Simulation summary

compound, symmetry, method, remark, highest optical phonon frequency at Γ [cm⁻¹]
TaLi3S4, "P-43m, No. 215", DFT-PBEsol, without LO-TO splitting, 457
Ba2N, "P4/nmm, No. 129", DFT-HSE06, without LO-TO splitting, 503